Computed values

formula  space group  theory  result  experimental value
Na2InUBr8  P2/m  r2SCAN+U  modulus of the U atomic spin moment with SO coupling 2.65 Bohr magnetons; net spin moment μ_S from a spin-orbit calculation 2.90 μB per formula unit  -
MgPd4PtSb (magnesium palladium platinum antimonide)  No. 123  r²SCAN  volume-normalized absorption cross section of a small nanosphere in water (400–700 nm) 16 μm²/μm³; volume-normalized absorption cross section of a small nanosphere in water (700–1350 nm) 3.9 μm²/μm³  -
CeCo2Ge2  I4/mmm  r²SCAN  shear modulus μ 64.9 GPa; elastic modulus 163 GPa; Poisson ratio (ν) 0.26; density ρ 8.10 g/cm3; B 111 GPa; universal elastic anisotropy (A_U) 0.04  -
CaPtAl6  P4/mmm  r²SCAN  mean imaginary part of the interband dielectric function from 800 to 2500 nm 28  -
SrPt2Sb2  I4/mmm  HSE  calculated E_g 0.00 eV  SrPt2Sb2 (phase not stated): band gap 0 eV (a metal, no gap)
MnSnGeO5  No. 15  r2SCAN+U  EFG V_zz (Ge) -3.43 ×10²¹ V/m²; quadrupole asymmetry parameter for germanium 0.62; Ge quadrupolar coupling constant C_Q (absolute value) 16.2 MHz; max. NQR freq. (Ge) 2.62 MHz  -
intermetallic BaPdPtGa  No. 160  r²SCAN  Im ε_inter at ħω = 3 eV 8.0; Im ε_inter at ħω = 5 eV 4.7  -
Rb3CaMg2F9 (rubidium calcium magnesium fluoride)  No. 164  r²SCAN  Mg quadrupolar coupling constant C_Q (absolute value) 0.392 MHz; max. NQR freq. (Mg) 0.118 MHz  -
intermetallic Rh2Pt  No. 164  r²SCAN  avg. Bader vol. (Rh) 13.7 Å3; avg. Bader vol. (Pt) 15.4 Å3  -
Zr3BS2  No. 12  HSE  calculated E_g 0.00 eV  -
intermetallic MgHf2Ir3  No. 123  r²SCAN  bare intraband plasma frequency ħω_p 5.02 eV; lowest principal unscreened plasma frequency 3.50 eV; position of the lowest plasmon resonance 16.23 eV; solar-weighted absorptance of an optically thick sample 42 %; daylight transmittance of a 10 nm film 26 %; hyperbolic spectral bandwidth Δ(ħω) 0.00 eV  -
FeAsO  No. 14  r²SCAN  2p-projected electron count per O site in the occupied bands 4.9; occupied O 2p band centre relative to E_F -5.61 eV  -